Task: estimate the optB88-vdW//rev-vdW-DF2 result for the reaction Ti(CH3)2Cp2* → Ti(CH3)Cp2* + CH3* on Si-terminated C54-TiSi2(111) precovered with 13.2 H per nm² (1.82 nm² cell) (remark: the same calculation in rev-vdW-DF2 missed its lab check on clean surfaces' barriers; the surface itself rearranges; the layer rearranges into a lower form than its reference; the layer has a lower arrangement that the search missed; counts from the reactant's rearranged layer; the top may be too high, as its layer is in a higher form than the reactant's; the search may have missed a lower arrangement of the layer; may include a further rebuilding of the surface; only an estimate, as no saddle converged).
Answer: activation barrier relative to the adsorbed reactant 0.96 eV

Task: estimate the DFT (r2SCAN) result for an O atom (bonded to 3 In; 2.82 Å from the defect) at interstitial H (charge -1; as H on metal; nearest metals In at 1.8 Å, In at 1.9 Å, In at 3.1 Å, In at 3.3 Å and Ga at 3.4 Å) in amorphous In-Ga-Zn-O (In:Ga:Zn = 3:1:1) (remark: such values missed their lab check; a learned potential made the glass; usually not the lowest form at this charge).
Answer: C_Q(¹⁷O) 4.90 MHz and quadrupolar asymmetry parameter ηQ 0.25

Q: What does detailed balance with unit sticking on rev-vdW-DF2 give for Al(hfac)Cl2 adsorbed on Al/Cu-terminated θ-CuAl2(101) (hfac: hexafluoroacetylacetonate) (remark: this method missed its lab check on binding energies; the surface itself rearranges)?
A: The log10 of the thermal desorption rate constant k_des in s⁻¹ at 200 °C is 1.3, the log10 of the thermal desorption rate constant k_des in s⁻¹ at 300 °C is 4.3 and the log10 of the thermal desorption rate constant k_des in s⁻¹ at 400 °C is 6.4.

Task: estimate the HSE06 on r2SCAN geometries result for an O atom (bonded to 1 In and 2 Zn; to 2 In and 2 Zn without the defect; 3.48 Å from the defect) at interstitial H (charge -1; as a hydroxyl; nearest metals Zn at 2.6 Å, Zn at 2.7 Å, Ga at 2.7 Å, In at 2.8 Å and Ga at 2.9 Å) in amorphous In-Ga-Zn-O (In:Ga:Zn = 1:3:2) (remark: such values missed their lab check; a learned potential made the glass; metals trap two of the electrons, and in HSE06 such forms are almost never as stable as charge +1; the sign means little, as η is near 1).
Answer: C_Q(¹⁷O) 2.06 MHz

Q: What does BEEF-vdW on rescaled rev-vdW-DF2 geometries give for inward migration of P at the ScSi(010) surface with Sc termination (axes c < a < b, 1.7 P atoms/nm², from its most stable site on the surface to that 2.15 to 4.3 Å deep) (remark: not checked against measurements; run without spin, though it may be magnetic; the saddle leads to a state with a displaced host atom)?
A: The overall classical barrier height (ZPE excluded) is 3.91 eV.

Q: What does PBEsol + spin-orbit coupling + Landauer transport give for the fcc Ir Σ9 (221)[1-10] symmetrical tilt grain boundary containing Mo (solute in place of Ir, solute density per area 1.13 nm⁻²) (remark: the same calculation in r2SCAN missed its lab check on pure metals' clean boundaries; may not be converged)?
A: The solute contribution to the specific grain boundary resistance is 0.048 fΩ m², the area-specific resistance is 0.720 fΩ m², the mean electron reflectance is 57.4 % and the Landauer conductance per unit area is 0.7976 ×10¹⁵ S/m².

Q: What does HSE06 on r2SCAN geometries give for an O atom (bonded to 3 In and 1 Zn; 3.23 Å from the defect) at an O vacancy with one H 3.3 Å away (charge -1; as H on metal; the missing O was bonded to 2 Ga and 1 Zn; the metals nearest to the vacant site are Ga at 1.6 Å, In at 2.0 Å, Ga at 2.2 Å, Zn at 3.3 Å and In at 3.7 Å) in amorphous In-Ga-Zn-O (In:Ga:Zn = 10:1:1) (remark: such values missed their lab check; a learned potential made the glass; it may ionize in a larger cell; metals trap two of the electrons, and in HSE06 such forms are almost never as stable as charge +1; includes a lasting rearrangement of the glass)?
A: The C_Q(¹⁷O) is -3.01 MHz.

Q: What does r2SCAN+rVV10 give for the ligand transfer F* + Zn(C2H5)2 → C2H5* + ZnF(C2H5), which hands C2H5 to a top La atom (originally bonded to 9 F) on LaF3(0001) slab (1.33 nm² surface cell) (remark: not checked against measurements)?
A: The binding energy of the reactant on the surface before reaction (negative if bound) is -0.82 eV, the E_rxn, isolated reactants to isolated products is 1.77 eV, the E(adsorbed products) − E(separated reactants) is 0.71 eV and the desorption energy of the gaseous reaction product is 1.06 eV.

Task: estimate the optB88-vdW on rev-vdW-DF2 geometries result for an ordered monolayer of the carboxylic acid C5H10O2 (R-COOH → RCOO* + ½ H2, R = butyl) on unmodified tantalum (110) (5.21 molecules per square nanometre, with 2 in the computational cell) (remark: this kind of calculation missed its lab check; such changes were mostly too negative; noisy by about 0.05 eV; a carboxylate has bent over, and binds through its carbon too).
Answer: WF shift vs. uncoated substrate -1.24 eV

Q: What does r2SCAN+rVV10 give for an m-HfO2 (-101) slab in vacuum (P21/c, 8 cation layers) (4 H2O adsorbed on each surface per 35 Å² cell) (remark: not checked against measurements; some molecules are loosely bound and turn easily; sensitive to the arrangement of H)?
A: The ionization energy shift with respect to the bare film (referenced to the bulk band edge, average of both faces) is -0.10 eV.

Task: estimate the RPBE on r2SCAN geometries result for one impact of a neutral 25 eV Ar atom on α-quartz SiO2(0001) slab carrying 9.7 geminal silanols per nm², onto which 2.8 HF per nm² were placed (incident along the normal, on a line that passes 1.49 Å from H 2.4 Å above the top and 1.65 Å from O 1.6 Å above the top, slab at 0 K) (remark: not checked against measurements; a longer run might end differently; one trajectory, not a mean).
Answer: net energy change of the relaxed slab plus any departed species at rest, relative to the pristine slab and the free projectile 0.80 eV

Q: What does rev-vdW-DF2//r2SCAN+rVV10 give for F2 adsorbed on hydroxylated wurtzite ZnO(0001), with 5.6 bridging OH per nm² (coverage 0.92 per nm², reacted: split into 2 × F (on Zn), 1 F-F bond opened) (remark: not checked against measurements; a self-trapped state could be lower; the gap nearly closes, so it's sensitive to the cell and method; the slab has an unscreened polarization field)?
A: The energy change on reactive adsorption of the gas-phase molecule (negative if exothermic) is -3.98 eV.